First-principles data

Calculations on LaCN2Cl [P21/m] with optB88-vdW yield a theoretical energy gap of 3.3 eV.
With GFN1-xTB (tight binding), we obtain for tungsten titanium molybdenum selenide (W₂TiMoSe₈) [#25] (remark: doubtful: it relaxed to a cell whose proportions differ from the given one's by over 8%) a density of states within about 0.4 eV of the Fermi energy of 0.401 states/eV per atom.